Simulation summary

At the r²SCAN level, CuAlGe2P4 [I-4] shows a calculated max. energy gap near EF of 1.077 eV and a calculated energy gap between occupied and unoccupied states of 1.077 eV.